r2SCAN meta-GGA predicts that intermetallic MgIr2Ga in P4/mmm has an imaginary part of the dielectric constant due to interband transitions at 3 eV of 12 and an imaginary part of the dielectric constant due to interband transitions at 5 eV of 6.7.